Compound & Symmetry & System & Functional & Specific surface energy [J/m2] \\
\hline
CuAu-I-type MnPt(112) slab & - & - & r2SCAN & 2.1 \\
Ba5ScO6 & C2/m & (001) surface & r2SCAN & 0.3 \\
BiIn$_{3}$Te$_{2}$(001) slab & I4/mmm & - & r2SCAN+rVV10 & 0.5 \\
V$_{9}$Fe$_{3}$Ga$_{4}$(011) slab & Pm & - & r2SCAN & 2.2 \\
perovskite SrIrO3 & Pnma & (120) surface & r2SCAN & 1.3 \\
HfNb$_{2}$C$_{2}$(011) slab & Immm & - & r2SCAN+rVV10 & 2.9 \\
Zr$_{2}$Ni$_{2}$Ag(110) slab & P4/mbm & no spin & r2SCAN & 1.9 \\
La$_{5}$Pt$_{4}$(31-2) slab & C2/m & - & r2SCAN & 0.7 \\